Crystal; Case; Functional; Remark; Result
α-cristobalite SiO2 (101) with silanol number αOH = 4.9 nm⁻² (single silanols); "surface O atom (bonded to H and Si; donating an H bond to O; 0.3 Å below the surface's top heavy atom; one of 8 alike)"; HSE06 ΔSCF on r²SCAN+rVV10 geometries; its lab check passed, but had no case like this; "core-level O 1s binding energy (from the vacuum level, calibrated to one measured line) 538.51 eV; core-level O 1s binding-energy shift (relative to the substrate's own line) 0.55 eV"
Mo(110), with half a layer of O in threefold hollows (2×1); "surface O atom (bonded to 3 Mo, and to Hf of the adsorbate; 0.2 Å above the adsorbate-free surface's top heavy atom; one of 2 alike) beside reacted HfCp(NMe2)3 (split into C9H17HfN2 (on Mo and O) and C2H6N (on Mo)), coverage 0.89 per nm²"; RPBE ΔSCF on r²SCAN+rVV10 geometries; "its lab check passed, but had no case like this; other products may be lower"; core-level O 1s binding energy (from the Fermi level, calibrated to one measured line) 530.74 eV
bare Cu(111); O atom (bonded to N) of intact adsorbed NO, coverage 1.14 per nm²; r²SCAN ΔSCF on r²SCAN+rVV10 geometries; -; core-level O 1s binding energy (from the Fermi level, calibrated to one measured line) 530.51 eV
hydroxylated (-111) face of monoclinic-phase HfO2 bearing 2.3 terminal and 2.3 bridging OH groups per square nanometer; "O atom (bonded to C and Si; accepting an H bond from O) of intact adsorbed Si(nPr)(OMe)3, adsorbate coverage of 0.76 per nm²"; HSE06 ΔSCF on r²SCAN+rVV10 geometries; its lab check passed, but had no case like this; "core-level O 1s binding energy (from the vacuum level of the adsorbate-free surface, calibrated to one measured line) 537.20 eV; core-level O 1s binding-energy shift (relative to the substrate's own line) 2.00 eV"
O-covered Ir(111) (0.25 ML, fcc sites, 2×2); "surface O atom (bonded to Ir, and to C and Al of the adsorbate; 0.9 Å above the adsorbate-free surface's top heavy atom) beside reacted AlMe2(OiPr) (split into C4H10AlO (on Ir and O) and CH3 (on O)), adsorbate coverage of 0.98 per nm²"; PBEsol ΔSCF on r²SCAN+rVV10 geometries; "its lab check passed, but had no case like this; other products may be lower"; core-level O 1s binding energy (from the Fermi level, calibrated to one measured line) 531.27 eV
hydroxylated α-Al2O3(0001) slab carrying 15.3 bridging OH groups per square nanometer of surface; "surface O atom (bonded to 2 Al, and to Al of the adsorbate; accepting an H bond from O; level with the adsorbate-free surface's top heavy atom; one of 2 alike) beside the adsorbed product of the step (O)2AlMe* + H2O → (O)2Al(OH)* + CH4 (earlier: AlMe3 monomer binds at O-H and loses Me as CH4, then the grafted group loses Me as CH4 to another O-H), adsorbate coverage of 0.73 per nm²"; r²SCAN ΔSCF on r²SCAN+rVV10 geometries; "its lab check passed, but had no case like this; the product may have lower forms"; "core-level O 1s binding energy (from the vacuum level of the adsorbate-free surface, calibrated to one measured line) 534.02 eV; core-level O 1s binding-energy shift (relative to the substrate's own line) -0.22 eV; initial-state part of the O 1s shift (relative to the substrate's own line) -0.60 eV; final-state (screening) part of the O 1s shift (relative to the substrate's own line) 0.38 eV"
clean amorphous InGaZnO4 surface; "surface O atom (bonded to Ga, Zn and In, and to Si of the adsorbate; 1.8 Å below the adsorbate-free surface's top heavy atom) beside intact adsorbed SiF4, adsorbate coverage of 0.86 per nm²"; r²SCAN ΔSCF on r²SCAN+rVV10 geometries; "its lab check passed, but had no case like this; one small patch, and a learned potential made the glass"; "core-level O 1s binding energy (from the vacuum level of the adsorbate-free surface, calibrated to one measured line) 536.92 eV; core-level O 1s binding-energy shift (relative to the substrate's own line) 0.88 eV; initial-state part of the O 1s shift (relative to the substrate's own line) 0.57 eV; final-state (screening) part of the O 1s shift (relative to the substrate's own line) 0.31 eV"
chlorinated rutile TiO2(110), with 2.6 terminal Cl and 2.6 bridging Cl per nm²; -; PBEsol ΔSCF on r²SCAN+rVV10 geometries; its lab check passed, but had no case like this; core-level O 1s binding energy (interior line, about 6 Å deep, from the vacuum level, calibrated to one measured line) 536.53 eV
clean Ru(0001); "O atom (bonded to C, and to Ru of the surface; one of 3 alike) of intact adsorbed tricarbonyl(2,3-dimethylbutadiene)ruthenium, adsorbate coverage of 0.99 per nm²"; PBEsol ΔSCF on r²SCAN+rVV10 geometries; "its lab check passed, but had no case like this; at best metastable, as a reacted form is lower"; core-level O 1s binding energy (from the Fermi level, calibrated to one measured line) 531.06 eV
hydroxylated monoclinic ZrO2(001), with 7.5 bridging OH per nm²; "O atom (in ClMoO2; bonded to Mo, and to Zr of the surface) of the adsorbed product of the step O-H* + MoO2Cl2 → O-MoO2Cl* + HCl, coverage 0.93 per nm²"; PBEsol ΔSCF on r²SCAN+rVV10 geometries; "its lab check passed, but had no case like this; the product may have lower forms"; "core-level O 1s binding energy (from the vacuum level of the adsorbate-free surface, calibrated to one measured line) 535.91 eV; core-level O 1s binding-energy shift (relative to the substrate's own line) 0.78 eV"